Calculated properties

Task: estimate the B2GP-PLYP-D3(BJ)//ωB97X-D3(BJ) result for ion-pair production in the gas phase (e + SiHCl → SiH⁺ + Cl⁻ + e) (remark: not checked against measurements).
Answer: thermodynamic energy threshold E_thr at 0 K 8.71 eV

Q: What does PBE0-D3(BJ)//ωB97X-D3(BJ) give for the gas-phase dissociative ionization e⁻ + Ta(NtBu)Br → Ta(NtBu)⁺ + Br + 2 e⁻ (remark: not checked against measurements; a ground state's spin is unsure)?
A: The thermodynamic energy threshold E_thr at 0 K is 10.73 eV.

Q: What does B2GP-PLYP-D3(BJ)//ωB97X-D3(BJ) give for the gas-phase dissociative electron attachment e⁻ + MoI2 → MoI + I⁻ (remark: not checked against measurements)?
A: The thermodynamic energy threshold E_thr at 0 K is -0.25 eV.

Q: What does CCSD(T)//ωB97X-D3(BJ) give for the ionizing collision of an electron with a free MoFCl molecule producing MoF + Cl⁺ + 2e (remark: not checked against measurements)?
A: The thermodynamic energy threshold E_thr at 0 K is 16.95 eV.

Q: What does B2GP-PLYP-D3(BJ)//ωB97X-D3(BJ) give for the gas-phase dissociative electron attachment e⁻ + GaMe2(NEtMe) → GaMe(NEtMe) + CH3⁻ (remark: not checked against measurements)?
A: The thermodynamic energy threshold E_thr at 0 K is 3.28 eV.

Q: What does B2GP-PLYP-D3(BJ)//ωB97X-D3(BJ) give for AlCl3⁻ formation through loss of neutral H2O in DEA to gaseous AlCl3(OH2) (remark: not checked against measurements)?
A: The thermodynamic energy threshold E_thr at 0 K is -0.21 eV.

Task: estimate the ωB97M-V//ωB97X-D3(BJ) result for the gas-phase dissociative electron attachment e⁻ + MoCl5(SH) → MoCl4(SH) + Cl⁻ (remark: not checked against measurements; far from the other functionals).
Answer: thermodynamic energy threshold E_thr at 0 K -2.79 eV

Q: What does PBE0-D3(BJ)//ωB97X-D3(BJ) give for the gas-phase ion-pair formation e⁻ + HNMe2 → NHMe⁺ (rearranged) + CH3⁻ + e⁻ (parent molecule: dimethylamine) (remark: not checked against measurements)?
A: The thermodynamic energy threshold E_thr at 0 K is 9.50 eV.

Task: estimate the PBE0-D3(BJ)//ωB97X-D3(BJ) result for dissociative electron capture by gaseous IrOBr to give IrO⁻ and atomic bromine (remark: not checked against measurements).
Answer: thermodynamic energy threshold E_thr at 0 K 1.46 eV

Task: estimate the r2SCAN-D4//ωB97X-D3(BJ) result for the gas-phase dissociative electron attachment e⁻ + Pt(MeCp)Me2 → PtMe2⁻ + MeCp (remark: not checked against measurements).
Answer: thermodynamic energy threshold E_thr at 0 K 1.37 eV

Task: estimate the ωB97M-V//ωB97X-D3(BJ) result for the gas-phase dissociative electron attachment e⁻ + SiHF2Cl → SiHF2⁻ + Cl (remark: not checked against measurements).
Answer: thermodynamic energy threshold E_thr at 0 K 3.25 eV

Q: What does PBE0-D3(BJ)//ωB97X-D3(BJ) give for the gas-phase dissociative ionization e⁻ + MoF5(NHMe) → MoF4(NHMe) + F⁺ + 2 e⁻ (remark: not checked against measurements)?
A: The thermodynamic energy threshold E_thr at 0 K is 20.61 eV.

Q: What does r2SCAN-D4//ωB97X-D3(BJ) give for the gas-phase dissociative electron attachment e⁻ + InF3(OMe2) → InF2(OMe2) + F⁻ (remark: not checked against measurements)?
A: The thermodynamic energy threshold E_thr at 0 K is 1.35 eV.

Task: estimate the ωB97M-V//ωB97X-D3(BJ) result for the gas-phase dissociative ionization e⁻ + Si(tBu)Cl2 → SiCl2⁺ + tBu + 2 e⁻ (remark: not checked against measurements).
Answer: thermodynamic energy threshold E_thr at 0 K 11.17 eV

Task: estimate the ωB97M-V//ωB97X-D3(BJ) result for the ionizing collision of an electron with a free C6F14 molecule producing CF3CF2CF2CF2CF2CF2 + F⁺ + 2e (parent molecule: perfluorohexane).
Answer: thermodynamic energy threshold E_thr at 0 K 22.74 eV

Task: estimate the CCSD(T)//ωB97X-D3(BJ) result for the gas-phase dissociative electron attachment e⁻ + SiH → Si⁻ + H (remark: not checked against measurements).
Answer: thermodynamic energy threshold E_thr at 0 K 1.64 eV